Cu2InGaO4 (P2/m) by PBEsol (remark: without LO-TO splitting) => highest zone-center phonon frequency 678 cm-1
AgCu2Pd3 (P4/mmm) by PET-OMAD-S (machine-learned potential) (remark: without LO-TO splitting) => highest zone-center phonon frequency 230 cm-1
AlB2N3 (Cmc21), external pressure of 12 GPa by r²SCAN (remark: without LO-TO splitting) => highest zone-center phonon frequency 1164 cm-1
Al3NiRu2 (P-3m1), (0001) in-plane biaxial strain of +1.5% by PBEsol (remark: without LO-TO splitting) => highest zone-center phonon frequency 369 cm-1